We ran transition-state theory on rev-vdW-DF2//r2SCAN+rVV10 on the reaction [C4H10O3Si]H* + MoCl5 → [C4H10O3Si]MoCl4* + HCl at a full inhibitor layer of butyltrihydroxysilane (bound by Si(nBu)(OH)3 → SiC4H11O3* + ½ H2; 5.4 per nm²), less one molecule per cell, on clean W(110) (1.48 nm² cell, gas at 10 Pa) (remark: not checked against measurements; an unconfirmed saddle; each molecule is taken to wait as the bound ion; the reference layer relaxed to a lower form; with estimated vibrations) and found that its log10 of the reaction probability per collision (400 °C) is -0.4. When the reaction [C2H3O2]* + Ru(EtCp)2 → EtCp* + [C2H3O2]Ru(EtCp)* (Ru(EtCp)2 = bis(ethylcyclopentadienyl)ruthenium) at a full inhibitor layer of acetic acid (bound by AcOH + OH* → C2H3O2* + H2O; 5.4 per nm²) on amorphous Al₂O₃ with 7.2 OH/nm² (1.11 nm² cell, gas at 10 Pa) is calculated with transition-state theory on r2SCAN+rVV10 (remark: not checked against measurements; from a constrained structure, not a true saddle; one patch of a glass that a learned potential made; the reference layer relaxed to a lower form; the slab has a lower form; with estimated vibrations), the log10 of the reaction probability per collision (250 °C) is -49.0. When the gas-phase reaction between WOCl₄ and H₂O yielding the addition product W(OH)₂Cl₄ is calculated with transition-state theory with Eckart tunneling on ωB97M-V//ωB97X-D3(BJ) (remark: not checked against measurements; may be far slower at low pressure), the log10 of the reaction probability per collision (100 °C, high-pressure limit) is -16.5, the log10 of the reaction probability per collision (200 °C, high-pressure limit) is -14.1, the log10 of the reaction probability per collision (300 °C, high-pressure limit) is -12.4 and the log10 of the reaction probability per collision (400 °C, high-pressure limit) is -11.1. When the reaction MoCl5 → MoCl4* + Cl* at a full inhibitor layer of butylphosphonic acid (bound by BuPO3H2 → PC4H10O3* + ½ H2; 5.6 per nm²) on clean (100)-oriented TiN surface (1.78 nm² cell, gas at 10 Pa) is calculated with transition-state theory on optB88-vdW//r2SCAN+rVV10 (remark: not checked against measurements; a surface atom is drawn up, over an unknown barrier; from a constrained structure, not a true saddle; with estimated vibrations), the log10 of the reaction probability per collision (400 °C) is -43.5. When the reaction [C5H7O2]* + Ru(chd)(CO)3 → [C5H7O2]Ru(chd)(CO)2* + CO (Ru(chd)(CO)3 = tricarbonyl(1,3-cyclohexadiene)ruthenium) at a full inhibitor layer of acetylacetone (enol) (bound by Hacac + NH2* → C5H7O2* + NH3; 3.4 per nm²) on non-crystalline Si₃N₄ with 4.3 surface NH₂ and 4.3 surface NH per square nanometer (1.16 nm² cell, gas at 10 Pa) is calculated with transition-state theory on ωB97M-V//r2SCAN+rVV10 (remark: not checked against measurements; its edge-sharing tetrahedra may be unusually reactive; no saddle was found; one patch of a glass that a learned potential made; the products lie above the transition state; the slab has a lower form; with estimated vibrations), the log10 of the reaction probability per collision (250 °C) is -10.0. We ran transition-state theory with Eckart tunneling on ωB97M-V//ωB97X-D3(BJ) on the insertion channel of the gas-phase SiH₂ + SiH₃CH₃ reaction leading to CH₃SiH₂SiH₃ (remark: this method missed its lab check on rates; in ωB97M-V at 300 °C it's limited by collisions, so only an upper bound; overstated, as the saddle lies below the reactants; may be far slower at low pressure) and found that its log10 of the reaction probability per collision (100 °C, high-pressure limit) is 0.0, its log10 of the reaction probability per collision (200 °C, high-pressure limit) is 0.0, its log10 of the reaction probability per collision (300 °C, high-pressure limit) is -0.1 and its log10 of the reaction probability per collision (400 °C, high-pressure limit) is -0.3. We ran transition-state theory on rev-vdW-DF2//r2SCAN+rVV10 on the reaction MoO2Cl2 → MoO2Cl* + Cl* on clean Ru(0001) (1.01 nm² cell, gas at 10 Pa) (remark: this method missed its lab check on sticking probabilities; an upper limit; no saddle was found) and found that its log10 of the reaction probability per collision (250 °C) is 0.0. When the reaction [C4H9S]* + MoCl5 → Cl* + [C4H9S]MoCl4 at a full inhibitor layer of butanethiol (bound by BuSH + OH* → C4H9S* + H2O; 3.0 per nm²), less one molecule per cell, on hydroxylated m-ZrO₂(1̄11) with 4.5 bridging OH/nm² (1.33 nm² cell, gas at 10 Pa) is calculated with transition-state theory on r2SCAN+rVV10 (remark: not checked against measurements; no saddle was found; the products lie above the transition state; with estimated vibrations), the log10 of the reaction probability per collision (400 °C) is 0.0. When the reaction [C5H14NSi]* + GaCl3 → Cl* + [C5H14NSi]GaCl2* at a full inhibitor layer of (dimethylamino)trimethylsilane (bound by SiMe3(NMe2) → SiC5H14N* + ½ H2; 2.0 per nm²) on bare Mo(110) (1.54 nm² cell, gas at 10 Pa) is calculated with transition-state theory on optB88-vdW//r2SCAN+rVV10 (remark: not checked against measurements; an upper limit; with estimated vibrations), the log10 of the reaction probability per collision (250 °C) is 0.0. When SiH₂Cl₂ + Si₂H₆ → SiH₃SiHCl₂ + SiH₄ (silylation, gas phase) is calculated with transition-state theory with Eckart tunneling on ωB97M-V//ωB97X-D3(BJ) (remark: not checked against measurements), the log10 of the reaction probability per collision (100 °C, high-pressure limit) is -40.6, the log10 of the reaction probability per collision (200 °C, high-pressure limit) is -33.2, the log10 of the reaction probability per collision (300 °C, high-pressure limit) is -28.3 and the log10 of the reaction probability per collision (400 °C, high-pressure limit) is -24.8. We ran transition-state theory on HSE06-D3(BJ)//r2SCAN+rVV10 on the reaction Hf(NEtMe)4 → Hf(NEtMe)3* + NEtMe* (with further changes of bonds, opening one of the surface's Si-O bonds; Hf(NEtMe)4 = tetrakis(ethylmethylamido)hafnium) on dried a-SiO₂ with strained, exposed Si sites and 1.4 free OH/nm² (1.45 nm² cell, gas at 10 Pa) (remark: r2SCAN+rVV10 missed its lab check on sticking probabilities; a higher saddle may lie on the way; an upper limit; no saddle was found; one patch of a glass that a learned potential made; the slab has a lower form) and found that its log10 of the reaction probability per collision (250 °C) is 0.0. We ran transition-state theory with Eckart tunneling on ωB97M-V//ωB97X-D3(BJ) on the gas-phase reaction HfCl4 + Si(OH)(OSiH3)3 → Hf(OSi(OSiH3)3)Cl3 + HCl (second reactant: a molecular model of a lone silanol; surface modeled: silica) (remark: not checked against measurements; another of the model's groups binds in the highest saddle, which may lie too low; overstated, as the saddle lies below the reactants) and found that its log10 of the reaction probability per collision (100 °C, high-pressure limit) is -4.2, its log10 of the reaction probability per collision (200 °C, high-pressure limit) is -4.9, its log10 of the reaction probability per collision (300 °C, high-pressure limit) is -5.3 and its log10 of the reaction probability per collision (400 °C, high-pressure limit) is -5.6.